Simulation summary

harmonic transition-state theory on rev-vdW-DF2 gives the reaction Ru(C6H6)(chd)* + O* → Ru(chd)* + cyclo[CH(O)CHCHCHCHCH]* on Ru(10-11) (chd: 1,3-cyclohexadiene) (remark: this method missed its lab check on barriers; only an estimate, as no saddle converged) a log10 of the forward rate constant in s⁻¹ (200 °C, per site at unit coverages) of 2.6, a log10 of the forward rate constant in s⁻¹ (300 °C, per site at unit coverages) of 4.4 and a log10 of the forward rate constant in s⁻¹ (400 °C, per site at unit coverages) of 5.7.
PBEsol on r²SCAN geometries predicts that vacancy-mediated migration of Mn in hexagonal TiB$_{2}$ (titanium diboride) (space group P6/mmm) (substitutional on the Ti site, paired with V_Ti) has a magnetic moment of Mn (at the transition state) of 1.50 μB.